Simulation summary

compound, system, theory, remark, "core-level Rh 3d5/2 binding energy (from the Fermi level, calibrated to one measured line) [eV]", core-level Rh 3d5/2 binding-energy shift (relative to the substrate's own line) [eV], initial-state part of the Rh 3d5/2 shift (relative to the substrate's own line) [eV], final-state (screening) part of the Rh 3d5/2 shift (relative to the substrate's own line) [eV]
adsorbate-free Rh(111), "surface Rh atom (bonded to 9 Rh, and to Hf of the adsorbate; level with the adsorbate-free surface's top heavy atom) beside intact adsorbed HfCl4, areal coverage of 1.01 per square nanometer", r²SCAN ΔSCF on r²SCAN+rVV10 geometries, "its lab check passed, but had no case like this", 307.02, -0.20, -0.50, 0.30